DFT results

hybrid DFT (HSE06) gives BaN2 (barium pernitride) in C2/c a max. abs. magnetic moment per N atom (within atomic spheres) of 0.24 μB.
r2SCAN+U+rVV10 predicts that C14H26CoO20S2 in P-1 has an electron effective mass m_n* (density of states) of 4.2 m_0, an effective density of states at the conduction band edge at 300 K of 2.2e+20 cm^-3, a gap to the next-higher conduction band in the same spin channel of 0.65 eV, an energy distance to the bottom of the conduction band of opposite spin of 0.00 eV, a valence-band hole effective mass of 6.1 m_0 and a valence-band density-of-states effective mass of 5.7 m_0.
DFT (r2SCAN) gives SnPd4Sb in C2/m a width of the photon-energy range with hyperbolic dispersion of 0.00 eV and a mean ε2 over 800–2500 nm (interband only, no Drude term) of 31.
r2SCAN+rVV10 shifted to the HSE06 gap gives C20H14CuO10 in P-1 a principal refractive index at 589 nm (10° from b) of 1.55, a RI at 589 nm (vibration direction 34° from a) of 1.86 and a n (λ = 589 nm, E at 30° to c) of 2.13.
DFT (r2SCAN) gives Zr2Ni in Pnma a real relative permittivity (n² − k²) at 633 nm of 2.7 and an optical dielectric constant (imaginary part, 633 nm) of 21.
r2SCAN+U gives CoCaO3 in P21/m a Co 3d orbital occupancy per atom of 6.9, an occupied Co 3d band centre relative to the VBM of -3.38 eV, an O 2p orbital occupancy per atom of 5.0 and an occupied O 2p band centre relative to the VBM of -2.54 eV.
r2SCAN+U+rVV10 gives Ti2CsBr7 in P21/m a net magnetization of 0.00 μB/atom.
DFT (r2SCAN) predicts that Cs2SnF6 (cesium hexafluorostannate) in P-3m1 has a F 2p orbital occupancy per atom of 5.7 and an occupied F 2p band centre relative to the VBM of -0.82 eV.
DFT (r2SCAN) predicts that Ag5Sc4Ca in P4/mmm has a C11 of 104 GPa, a C12 of 60.6 GPa, a C13 of 59.2 GPa, a C33 of 110 GPa, a C44 of 35.1 GPa and a C66 of 40.2 GPa.
DFT (r2SCAN) gives Al2Au6Ag in C2/m a mean ε2 over 800–2500 nm (interband only, no Drude term) of 55.
DFT (r2SCAN) gives SnAgTb in P63mc a mean net atomic charge of Tb from Bader analysis of 1.54 e, a mean net atomic charge of Ag from Bader analysis of -0.76 e and a mean net atomic charge of Sn from Bader analysis of -0.78 e.
r2SCAN+U+rVV10 predicts that TlCdVCl6 in C2/c has an abs(m_spin) on V (SOC) of 1.75 μB.